Calculated properties

r2SCAN meta-GGA predicts that the (111) surface of CoAl2 in Fm-3m (no spin) has an E_vac − E_F of 4.30 eV. r2SCAN meta-GGA gives the (01-15) surface of TaRe2C2 in R-3m an E_vac − E_F of 4.44 eV. r2SCAN meta-GGA gives the (111) surface of PdPt9 in P4/m an E_vac − E_F of 5.42 eV. r2SCAN meta-GGA predicts that a (112) slab of GaFe in P4/mmm has an E_vac − E_F of 4.40 eV. r2SCAN meta-GGA gives a (100) slab of ZnPa2Si2 in P4/mbm an E_vac − E_F of 4.01 eV. r2SCAN meta-GGA gives a (110) slab of In3Pd2Co4Zr2Li in Immm an E_vac − E_F of 4.04 eV. r2SCAN meta-GGA gives a (103) slab of Pd13S2 in P-1 an E_vac − E_F of 4.96 eV. r2SCAN meta-GGA gives the (011) surface of NbMoAs2 in P21/m an E_vac − E_F of 4.73 eV. r2SCAN meta-GGA predicts that the (112) surface of La3MnN5 in I4/mcm has an E_vac − E_F of 1.72 eV. r2SCAN meta-GGA gives a (010) slab of Cr3Ti2HfGe3 in Pnma an E_vac − E_F of 4.10 eV. r2SCAN meta-GGA gives the (11-20) surface of MnFe6Ga in P-6m2 an E_vac − E_F of 4.09 eV. r2SCAN+rVV10 predicts that a (0001) slab of Mn3N4 in P-3m1 has an E_vac − E_F of 5.17 eV. r2SCAN meta-GGA predicts that the (001) surface of Sc2Mn3Fe in Cmcm has an E_vac − E_F of 3.06 eV. r2SCAN meta-GGA predicts that a (210) slab of RuZr4 in I4/m has an E_vac − E_F of 4.02 eV. r2SCAN meta-GGA predicts that a (20-1) slab of Pd2CoSr2Si in C2/m has an E_vac − E_F of 1.88 eV. r2SCAN meta-GGA predicts that a (001) slab of IrNa2O4 in Pbca has an E_vac − E_F of 3.98 eV. DFT (PBEsol) predicts that a (105) slab of Pd2V2Mg in I4/mmm has an E_vac − E_F of 4.52 eV. r2SCAN meta-GGA predicts that a (010) slab of Hf3Se in Cmcm has an E_vac − E_F of 3.88 eV. r2SCAN+rVV10 gives a (100) slab of Pd7CoY8Sb8 in F-43m (no spin) an E_vac − E_F of 3.90 eV. r2SCAN meta-GGA gives a (210) slab of IrMn3Si in P2_13 an E_vac − E_F of 3.96 eV. r2SCAN meta-GGA gives a (101) slab of GaCrVN in Pnma an E_vac − E_F of 4.00 eV. r2SCAN+rVV10 predicts that a (105) slab of Mn3Cr2 in I4/mmm has an E_vac − E_F of 4.70 eV. r2SCAN meta-GGA predicts that a (110) slab of CuPt2Fe in I4/mmm has an E_vac − E_F of 4.63 eV. DFT (PBEsol) gives a (110) slab of L10 PdNi in P4/mmm an E_vac − E_F of 5.09 eV.